{"compound": "monoclinic InGaZnO4", "space_group": "P2/m", "system": "substitutional N impurity at the O site neighboring a substitutional Mg impurity at the Zn site, ordered cation arrangement, at the O site with 2 Ga and 2 Zn nearest neighbours, mean distance 1.99 Å, net magnetization 1 μB in charge state +2 and 0 μB in charge state +1, metastable structure in charge state +1", "method": "r2SCAN + one-dimensional multiphonon theory with HSE06 coupling", "remark": "one charge is never the lowest (negative U); the pair isn't bound at some charges; from an extrapolated curve; other routes probably dominate; such values missed their lab check badly, and real capture can be far faster", "electron trapping cross-section at 300 K, direct multiphonon mechanism, trap charge +2 before capture [cm²]": 2.1e-15}
{"compound": "rutile SnO2", "system": "substitutional Os impurity at the Sn site, total magnetic moment 3 μB for q = +1 and 2 μB for q = 0", "method": "HSE06 + one-dimensional multiphonon theory", "remark": "such values missed their lab check badly, and real capture can be far faster", "electron trapping cross-section at 300 K, direct multiphonon mechanism, trap charge +1 before capture [cm²]": 1.1e-14, "electron trapping cross-section at 150 K, direct multiphonon mechanism, trap charge +1 before capture [cm²]": 2.3e-14, "electron trapping cross-section at 450 K, direct multiphonon mechanism, trap charge +1 before capture [cm²]": 6.6e-15, "direct multiphonon electron capture coefficient at 300 K for the defect in charge state +1 [cm³/s]": 2.7e-07, "activation energy of the electron capture cross-section near 300 K, charge state +1 [eV]": -0.03}